[PBEsol] W4Mo3N7 (space group P-6m2, no. 187), ordered P-6m2 structure with 21% unlike-atom pairs: density of states within about 0.4 eV of the Fermi level = 0.535 states/eV per atom
[LAK] NbW2MoS8 (space group Pmm2): density of states within about 0.4 eV of the Fermi level = 0.210 states/eV per atom
[PBEsol] RuCuAl12 (space group Amm2, no. 38): density of states within about 0.4 eV of the Fermi level = 0.416 states/eV per atom
[r2SCAN] Nb8CN7 (space group C2/m), -0.5% uniaxial strain along [100]: density of states within about 0.4 eV of the Fermi level = 0.265 states/eV per atom, energy relative to the unstrained cell = 0.400 meV/atom, uniaxial stress, positive in tension = -2.455 GPa
[PBE] Ni9Al2Ge (space group P4/mmm, no. 123) (remark: doubtful): density of states within about 0.4 eV of the Fermi level = 0.806 states/eV per atom
[PBEsol] ZrTi3Ge4Si4 (space group C2), +0.5% uniaxial strain along [001]: density of states within about 0.4 eV of the Fermi level = 0.363 states/eV per atom, energy relative to the unstrained cell = 0.393 meV/atom, uniaxial stress, positive in tension = 1.651 GPa
[PBE] Hf2VN3 (space group P-3m1, no. 164): density of states within about 0.4 eV of the Fermi level = 0.497 states/eV per atom
[PBEsol] LiCu2F5 (space group Cmcm, no. 63): density of states within about 0.4 eV of the Fermi level = 0.390 states/eV per atom, spin polarisation near the Fermi level = -80.80 %, largest spin moment on one atom = 0.716 μB
[WC] Zr2Mo5CrN8 (space group P2/m, no. 10), under 9 GPa pressure: density of states within about 0.4 eV of the Fermi level = 0.452 states/eV per atom
[LDA] Ta2InSnS4 (space group P-6m2, no. 187), +1.5% [0001] uniaxial strain, lateral dimensions fixed: density of states within about 0.4 eV of the Fermi level = 0.355 states/eV per atom
[PBE] AgCu2Al (space group Imm2, no. 44), -1.6% uniaxial deformation along [001]: density of states within about 0.4 eV of the Fermi level = 0.286 states/eV per atom
[LDA] PdPt (space group Imma, no. 74) (remark: doubtful): density of states within about 0.4 eV of the Fermi level = 1.517 states/eV per atom